At the PBE level, rhombohedral HfTa$_{3}$O$_{6}$ (R$\bar{3}$, rhombohedral) shows a density of 9.56 g/cm³, an energy above competing phases of -6 meV/atom and a cohesive energy of 7.59 eV/atom.
At the r²SCAN+U+rVV10 level, rhombohedral CoB$_{2}$O$_{3}$F$_{2}$ (R32, rhombohedral) shows a density of 3.67 g/cm³ and an energy above competing phases of 152 meV/atom.